DFT-r2SCAN predicts that an O atom (bonded to 2 Ga and 1 Zn; 2.46 Å from the defect) at interstitial H (charge +1; as a hydroxyl; nearest metals Zn at 2.4 Å, Zn at 2.4 Å, Zn at 2.4 Å, Zn at 2.7 Å and Ga at 2.7 Å) in amorphous gallium zinc oxide with an atomic Ga:Zn ratio of 1:1 (remark: not checked against measurements; a learned potential made the glass; without the cell's charged background, about 0.2 eV higher per unit of positive charge; with the core hole its sign may differ) has an O 1s binding energy shift without final-state effects, relative to the O average in the defect-free film of -0.42 eV and a change in the atom's initial-state O 1s binding energy on introducing the defect of 0.04 eV.
DFT-r2SCAN predicts that an O atom (bonded to 3 In and 1 Zn; 2.88 Å from the defect) at an O vacancy (charge +2; the missing O was bonded to 2 In and 2 Zn; nearest metals Zn at 2.4 Å, In at 2.6 Å, Zn at 2.6 Å, In at 2.7 Å and In at 3.3 Å) in non-crystalline In–Ga–Zn oxide with [In]:[Ga]:[Zn] = 5:1:3 (remark: not checked against measurements; a learned potential made the glass; includes a lasting rearrangement of the glass; without the cell's charged background, about 0.2 eV higher per unit of positive charge; with the core hole its sign may differ) has an O 1s binding energy shift without final-state effects, relative to the O average in the defect-free film of 0.37 eV and a change in the atom's initial-state O 1s binding energy on introducing the defect of 0.11 eV.
DFT-r2SCAN gives an O atom (neighbours Zn at 2.00 Å (which has 4 O), In at 2.05 Å (5 O), In at 2.13 Å (6 O), Zn at 2.18 Å (5 O)) in amorphous In-Ga-Zn oxide (In:Ga:Zn = 2:1:3) (defect-free, quenched sample 6) (remark: not checked against measurements; a learned potential made the glass) an O 1s binding energy shift without final-state effects, relative to the O average in the defect-free film of -0.30 eV.
DFT-r2SCAN predicts that an O atom (bonded to 2 In and 1 Ga; 3.78 Å from the defect) at interstitial H (charge +1; as a hydroxyl; nearest metals In at 2.6 Å, In at 2.6 Å, Ga at 2.6 Å, Ga at 2.7 Å and In at 3.0 Å) in non-crystalline In–Ga–Zn oxide with [In]:[Ga]:[Zn] = 3:2:1 (remark: not checked against measurements; a learned potential made the glass; without the cell's charged background, about 0.2 eV higher per unit of positive charge; with the core hole its sign may differ) has an O 1s binding energy shift without final-state effects, relative to the O average in the defect-free film of -0.37 eV and a change in the atom's initial-state O 1s binding energy on introducing the defect of 0.18 eV.
DFT-r2SCAN predicts that an O atom (bonded to 1 In, 1 Ga and 2 Zn; 3.57 Å from the defect) at interstitial H (charge +1; as a hydroxyl; nearest metals Ga at 2.4 Å, Zn at 2.5 Å, In at 2.9 Å, Zn at 3.0 Å and Ga at 3.3 Å) in a-InGaZnO<sub>4</sub> model prepared by cooling at 3 K/ps (remark: not checked against measurements; a learned potential made the glass; without the cell's charged background, about 0.2 eV higher per unit of positive charge; with the core hole its sign may differ) has an O 1s binding energy shift without final-state effects, relative to the O average in the defect-free film of -0.01 eV and a change in the atom's initial-state O 1s binding energy on introducing the defect of 0.11 eV.
DFT-r2SCAN gives an O atom (bonded to 2 Ga and 1 Zn; 3.36 Å from the defect) at interstitial H (charge +1; as a hydroxyl; nearest metals Ga at 2.3 Å, Ga at 2.6 Å, In at 2.7 Å, Ga at 2.8 Å and In at 3.0 Å) in non-crystalline In–Ga–Zn oxide with [In]:[Ga]:[Zn] = 1:2:1 (remark: not checked against measurements; a learned potential made the glass; without the cell's charged background, about 0.2 eV higher per unit of positive charge; with the core hole its sign may differ) an O 1s binding energy shift without final-state effects, relative to the O average in the defect-free film of -0.03 eV and a change in the atom's initial-state O 1s binding energy on introducing the defect of 0.10 eV.
DFT-r2SCAN predicts that an O atom (bonded to 3 In; 3.91 Å from the defect) at interstitial H (charge -1; as a hydroxyl; nearest metals Ga at 2.5 Å, In at 2.7 Å, In at 2.9 Å, In at 2.9 Å and In at 2.9 Å) in amorphous In-Ga-Zn oxide (In:Ga:Zn = 10:1:1) (remark: not checked against measurements; a learned potential made the glass; metals trap two of the electrons, and in HSE06 such forms are almost never as stable as charge +1; without the cell's charged background, about 0.2 eV higher per unit of positive charge; with the core hole its sign may differ) has an O 1s binding energy shift without final-state effects, relative to the O average in the defect-free film of -0.92 eV and a change in the atom's initial-state O 1s binding energy on introducing the defect of -0.12 eV.
DFT-r2SCAN predicts that an O atom (bonded to 1 Ga and 2 Zn; 3.76 Å from the defect) at an O vacancy holding one H (charge -1; as H on metal; the missing O was bonded to 1 In, 1 Ga and 1 Zn; nearest metals Ga at 1.7 Å, In at 2.2 Å, Zn at 2.4 Å, Zn at 3.1 Å and Zn at 3.2 Å) in non-crystalline In–Ga–Zn oxide with [In]:[Ga]:[Zn] = 1:1:2 (remark: not checked against measurements; a learned potential made the glass; it may ionize in a larger cell; metals trap two of the electrons, and in HSE06 such forms are almost never as stable as charge +1; without the cell's charged background, about 0.2 eV higher per unit of positive charge; with the core hole its sign may differ) has an O 1s binding energy shift without final-state effects, relative to the O average in the defect-free film of -0.74 eV and a change in the atom's initial-state O 1s binding energy on introducing the defect of -0.22 eV.